Calculated properties

DD-r2SCAN gives the ($\mathrm{Na_{i}}$–$\mathrm{Hf_{Si}}$) defect complex in alpha-quartz SiO$_{2}$ (charge-state-specific ground-state geometry) (remark: not checked against measurements) a relaxation volume of the defect with charge +1, electron chemical potential at the VBM of 36.9 Å³, a relaxation volume ΔV$_{rel}$ of the +1 charge state, Fermi energy at the conduction band edge of 57.6 Å³, a dE_f/dε_∥ ((001) biaxial strain, tension positive, charge state +1, E$_{F}$ = E$_{VBM}$) of -162 meV/%, a strain derivative of the defect formation energy for uniaxial stress along [100] (tensile strain positive), charge state +1, E$_{F}$ at the VBM, minimum over defect orientations of -114 meV/% and an upper limit over orientations of the formation energy vs. tensile strain slope, uniaxial stress along [100], charge +1, Fermi energy at the valence band edge of 16 meV/%.

r2SCAN gives Cl on Si's site near Si on Hf's site in HfSi$_{2}$ (space group Cmcm, No. 63) a relaxation volume in a 216-site supercell of 9.9 Å³, a shortest defect–Hf distance of 2.57 Å and a Q$_{Bader}$(Cl), defect atom of -0.82 e.